Simulation summary

[LAK with a full core hole on r²SCAN geometries] amorphous In-Ga-Zn oxide (In:Ga:Zn = 2:1:2), O atom (neighbours Ga at 1.79 Å (which has 4 O), Ga at 1.88 Å (3 O), Zn at 2.03 Å (6 O); 2.68 Å from the defect) at an O vacancy (charge 0; the missing O was bonded to 1 In and 2 Ga; nearest metals Ga at 1.2 Å, In at 1.9 Å, Ga at 2.1 Å, Ga at 3.3 Å and Zn at 3.4 Å), 1 eV broadening, energy scale calibrated to ZnO's measured peak (remark: such values missed their lab check; a learned potential made the glass; it may ionize in a larger cell): oxygen K-edge XAS onset (0.25 Mb cross-section threshold) = 532.36 eV, centre of gravity of the oxygen K-edge X-ray absorption spectrum over 528–548 eV = 538.76 eV, location of the 1st of 3 maxima in the O K-edge absorption cross-section = 535.4 eV, O K-edge absorption peak energy (2nd of 3 peaks) = 537.5 eV, hν at O K-edge XAS peak 3 of 3 = 543.1 eV
[LAK with a full core hole on r²SCAN geometries] low-density amorphous InGaZnO4 (5.24 g/cm³), O atom (neighbours Ga at 1.85 Å (which has 4 O), Zn at 1.98 Å (4 O), Zn at 2.00 Å (4 O), Zn at 2.29 Å (4 O); 2.15 Å from the defect) at an O vacancy (charge +2; the missing O was bonded to 1 Ga and 2 Zn; nearest metals Zn at 1.9 Å, Zn at 2.0 Å, Ga at 2.2 Å, Zn at 3.3 Å and Ga at 3.5 Å), smeared by 1 eV, energy axis anchored to the peak position measured for ZnO (remark: such values missed their lab check; a learned potential made the glass): oxygen K-edge XAS onset (0.25 Mb cross-section threshold) = 532.11 eV, centre of gravity of the oxygen K-edge X-ray absorption spectrum over 528–548 eV = 538.44 eV, location of the 1st of 2 maxima in the O K-edge absorption cross-section = 533.5 eV, O K-edge absorption peak energy (2nd of 2 peaks) = 542.9 eV
[LAK with a full core hole on r²SCAN geometries] amorphous oxide with a metal composition of In:Ga:Zn = 2:1:1, O atom (neighbours In at 2.01 Å (which has 4 O), In at 2.09 Å (5 O), In at 2.12 Å (5 O)), pristine, quenched model 1, 1 eV broadening, energies calibrated against the measured ZnO peak (remark: such values missed their lab check; a learned potential made the glass): oxygen K-edge XAS onset (0.25 Mb cross-section threshold) = 531.16 eV, centre of gravity of the oxygen K-edge X-ray absorption spectrum over 528–548 eV = 538.17 eV, location of the 1st of 3 maxima in the O K-edge absorption cross-section = 532.5 eV, O K-edge absorption peak energy (2nd of 3 peaks) = 536.0 eV, hν at O K-edge XAS peak 3 of 3 = 537.8 eV
[r²SCAN with a full core hole] amorphous In-Ga oxide (In:Ga = 1:1), O atom (neighbours Ga at 1.86 Å (which has 3 O), Ga at 1.94 Å (5 O), In at 2.07 Å (7 O); 3.32 Å from the defect) at an O vacancy (charge 0; the missing O was bonded to 1 In and 2 Ga; nearest metals Ga at 1.6 Å, In at 1.6 Å, Ga at 2.7 Å, Ga at 3.0 Å and In at 3.2 Å), 1 eV broadening, energy scale calibrated to ZnO's measured peak (remark: such values missed their lab check; a learned potential made the glass): oxygen K-edge XAS onset (0.25 Mb cross-section threshold) = 531.99 eV, centre of gravity of the oxygen K-edge X-ray absorption spectrum over 528–548 eV = 539.03 eV, location of the 1st of 3 maxima in the O K-edge absorption cross-section = 533.1 eV, O K-edge absorption peak energy (2nd of 3 peaks) = 536.7 eV, hν at O K-edge XAS peak 3 of 3 = 539.8 eV
[r²SCAN with half a core hole] Ga2O3 (amorphous), O atom (neighbours Ga at 1.86 Å (which has 4 O), Ga at 1.87 Å (5 O), Ga at 1.93 Å (5 O)), pristine, quenched model 4, 1 eV broadening, energies calibrated against the measured ZnO peak (remark: such values missed their lab check; a learned potential made the glass): oxygen K-edge XAS onset (0.25 Mb cross-section threshold) = 532.97 eV, centre of gravity of the oxygen K-edge X-ray absorption spectrum over 528–548 eV = 539.35 eV, location of the 1st of 2 maxima in the O K-edge absorption cross-section = 534.7 eV, O K-edge absorption peak energy (2nd of 2 peaks) = 541.0 eV
[LAK with a full core hole on r²SCAN geometries] amorphous oxide with a metal composition of In:Ga:Zn = 1:2:1, O atom (neighbours Ga at 2.00 Å (which has 5 O), Zn at 2.10 Å (5 O), In at 2.11 Å (5 O), In at 2.12 Å (5 O)), pristine, quenched model 2, 1 eV broadening, energies calibrated against the measured ZnO peak (remark: such values missed their lab check; a learned potential made the glass): oxygen K-edge XAS onset (0.25 Mb cross-section threshold) = 531.65 eV, centre of gravity of the oxygen K-edge X-ray absorption spectrum over 528–548 eV = 538.82 eV, location of the 1st of 4 maxima in the O K-edge absorption cross-section = 534.9 eV, O K-edge absorption peak energy (2nd of 4 peaks) = 537.0 eV, hν at O K-edge XAS peak 3 of 4 = 540.5 eV, energy of the 4th of 4 peaks in the oxygen K-edge X-ray absorption spectrum = 544.4 eV
[r²SCAN with half a core hole] amorphous In-Ga-Zn oxide (In:Ga:Zn = 3:1:2), O atom (neighbours Ga at 1.81 Å (which has 4 O), Zn at 1.90 Å (5 O), In at 2.23 Å (6 O); 3.4 Å from the defect) at an O vacancy (charge 0; the missing O was bonded to 2 In and 1 Ga; nearest metals In at 1.7 Å, In at 2.3 Å, Ga at 2.4 Å, Ga at 3.1 Å and Zn at 3.5 Å), 1 eV broadening, energy scale calibrated to ZnO's measured peak (remark: such values missed their lab check; a learned potential made the glass; it may ionize in a larger cell): oxygen K-edge XAS onset (0.25 Mb cross-section threshold) = 531.73 eV, centre of gravity of the oxygen K-edge X-ray absorption spectrum over 528–548 eV = 539.06 eV, location of the 1st of 3 maxima in the O K-edge absorption cross-section = 534.9 eV, O K-edge absorption peak energy (2nd of 3 peaks) = 538.6 eV, hν at O K-edge XAS peak 3 of 3 = 546.3 eV
[r²SCAN with half a core hole] amorphous oxide with a metal composition of In:Ga:Zn = 10:1:1, O atom (neighbours Zn at 1.94 Å (which has 4 O), Ga at 1.99 Å (5 O), In at 2.19 Å (6 O), In at 2.37 Å (6 O); 1.52 Å from the defect) at an O vacancy (charge +2; the missing O was bonded to 3 In and 1 Zn; nearest metals Zn at 2.1 Å, In at 2.2 Å, In at 2.3 Å, In at 2.3 Å and Ga at 3.4 Å), smeared by 1 eV, energy axis anchored to the peak position measured for ZnO (remark: such values missed their lab check; a learned potential made the glass): oxygen K-edge XAS onset (0.25 Mb cross-section threshold) = 532.00 eV, centre of gravity of the oxygen K-edge X-ray absorption spectrum over 528–548 eV = 538.65 eV, location of the 1st of 2 maxima in the O K-edge absorption cross-section = 534.4 eV, O K-edge absorption peak energy (2nd of 2 peaks) = 539.6 eV
[r²SCAN with half a core hole] In2O3 (amorphous), O atom (neighbours In at 2.10 Å (which has 6 O), In at 2.12 Å (6 O), In at 2.17 Å (6 O), In at 2.21 Å (5 O)), pristine, quenched model 1, 1 eV broadening, energies calibrated against the measured ZnO peak (remark: such values missed their lab check; a learned potential made the glass): oxygen K-edge XAS onset (0.25 Mb cross-section threshold) = 531.82 eV, centre of gravity of the oxygen K-edge X-ray absorption spectrum over 528–548 eV = 538.54 eV, location of the 1st of 2 maxima in the O K-edge absorption cross-section = 533.9 eV, O K-edge absorption peak energy (2nd of 2 peaks) = 540.6 eV
[r²SCAN with a full core hole] amorphous oxide with a metal composition of In:Ga:Zn = 1:3:6, O atom (neighbours Ga at 1.93 Å (which has 4 O), Zn at 2.00 Å (4 O), Zn at 2.00 Å (4 O), In at 2.51 Å (5 O); 2.87 Å from the defect) at an O vacancy (charge +2; the missing O was bonded to 1 In and 2 Zn; nearest metals In at 2.3 Å, Zn at 2.6 Å, Zn at 2.9 Å, Zn at 2.9 Å and Zn at 3.1 Å), smeared by 1 eV, energy axis anchored to the peak position measured for ZnO (remark: such values missed their lab check; a learned potential made the glass): oxygen K-edge XAS onset (0.25 Mb cross-section threshold) = 531.83 eV, centre of gravity of the oxygen K-edge X-ray absorption spectrum over 528–548 eV = 538.16 eV, location of the 1st of 2 maxima in the O K-edge absorption cross-section = 535.6 eV, O K-edge absorption peak energy (2nd of 2 peaks) = 541.4 eV
[r²SCAN with a full core hole] amorphous oxide of In and Zn in the atomic ratio 1:1, O atom (neighbours Zn at 1.92 Å (which has 4 O), Zn at 1.95 Å (5 O), Zn at 1.98 Å (4 O), In at 2.09 Å (5 O)), pristine, quenched model 3, 1 eV broadening, energies calibrated against the measured ZnO peak (remark: such values missed their lab check; a learned potential made the glass): oxygen K-edge XAS onset (0.25 Mb cross-section threshold) = 532.35 eV, centre of gravity of the oxygen K-edge X-ray absorption spectrum over 528–548 eV = 538.75 eV, E_peak of the O K-edge absorption (single peak) = 536.6 eV
[LAK with a full core hole on r²SCAN geometries] amorphous oxide with a metal composition of In:Ga:Zn = 1:1:2, O atom (neighbours Zn at 1.94 Å (which has 3 O), Zn at 1.96 Å (4 O), Zn at 2.11 Å (4 O), Zn at 2.26 Å (4 O); 2.72 Å from the defect) at an O vacancy (charge 0; the missing O was bonded to 1 In, 1 Ga and 2 Zn; nearest metals Ga at 1.7 Å, Zn at 1.7 Å, In at 1.8 Å, Zn at 2.3 Å and In at 3.4 Å), smeared by 1 eV, energy axis anchored to the peak position measured for ZnO (remark: such values missed their lab check; a learned potential made the glass): oxygen K-edge XAS onset (0.25 Mb cross-section threshold) = 531.78 eV, centre of gravity of the oxygen K-edge X-ray absorption spectrum over 528–548 eV = 538.19 eV, location of the 1st of 2 maxima in the O K-edge absorption cross-section = 533.2 eV, O K-edge absorption peak energy (2nd of 2 peaks) = 541.9 eV
[LAK with a full core hole on r²SCAN geometries] amorphous In-Ga-Zn oxide (In:Ga:Zn = 5:1:6), O atom (neighbours In at 2.13 Å (which has 6 O), In at 2.17 Å (5 O), In at 2.18 Å (5 O), In at 2.23 Å (6 O)), defect-free, quenched sample 1, 1 eV broadening, energy scale calibrated to ZnO's measured peak (remark: such values missed their lab check; a learned potential made the glass): oxygen K-edge XAS onset (0.25 Mb cross-section threshold) = 531.79 eV, centre of gravity of the oxygen K-edge X-ray absorption spectrum over 528–548 eV = 538.18 eV, location of the 1st of 2 maxima in the O K-edge absorption cross-section = 533.5 eV, O K-edge absorption peak energy (2nd of 2 peaks) = 538.6 eV
[r²SCAN with a full core hole] amorphous oxide with a metal composition of In:Ga:Zn = 1:3:2, O atom (neighbours Ga at 1.90 Å (which has 4 O), Ga at 2.04 Å (5 O), Zn at 2.05 Å (4 O); 2.38 Å from the defect) at an O vacancy (charge +2; the missing O was bonded to 2 In, 1 Ga and 1 Zn; nearest metals In at 2.1 Å, Ga at 2.2 Å, Zn at 2.5 Å, Zn at 3.6 Å and In at 3.6 Å), smeared by 1 eV, energy axis anchored to the peak position measured for ZnO (remark: such values missed their lab check; a learned potential made the glass): oxygen K-edge XAS onset (0.25 Mb cross-section threshold) = 531.83 eV, centre of gravity of the oxygen K-edge X-ray absorption spectrum over 528–548 eV = 538.17 eV, location of the 1st of 2 maxima in the O K-edge absorption cross-section = 533.8 eV, O K-edge absorption peak energy (2nd of 2 peaks) = 536.2 eV
[r²SCAN with half a core hole] amorphous In-Ga-Zn oxide (In:Ga:Zn = 4:2:3), O atom (neighbours Zn at 1.93 Å (which has 4 O), Zn at 2.02 Å (4 O), In at 2.06 Å (5 O)), defect-free, quenched sample 1, 1 eV broadening, energy scale calibrated to ZnO's measured peak (remark: such values missed their lab check; a learned potential made the glass): oxygen K-edge XAS onset (0.25 Mb cross-section threshold) = 530.92 eV, centre of gravity of the oxygen K-edge X-ray absorption spectrum over 528–548 eV = 538.53 eV, location of the 1st of 3 maxima in the O K-edge absorption cross-section = 534.3 eV, O K-edge absorption peak energy (2nd of 3 peaks) = 541.2 eV, hν at O K-edge XAS peak 3 of 3 = 546.1 eV
[LAK with a full core hole on r²SCAN geometries] amorphous In-Ga-Zn oxide (In:Ga:Zn = 2:2:1), O atom (neighbours Ga at 1.92 Å (which has 5 O), In at 2.05 Å (5 O), In at 2.12 Å (6 O)), defect-free, quenched sample 4, 1 eV broadening, energy scale calibrated to ZnO's measured peak (remark: such values missed their lab check; a learned potential made the glass): oxygen K-edge XAS onset (0.25 Mb cross-section threshold) = 531.51 eV, centre of gravity of the oxygen K-edge X-ray absorption spectrum over 528–548 eV = 538.63 eV, location of the 1st of 4 maxima in the O K-edge absorption cross-section = 533.9 eV, O K-edge absorption peak energy (2nd of 4 peaks) = 539.9 eV, hν at O K-edge XAS peak 3 of 4 = 541.6 eV, energy of the 4th of 4 peaks in the oxygen K-edge X-ray absorption spectrum = 545.8 eV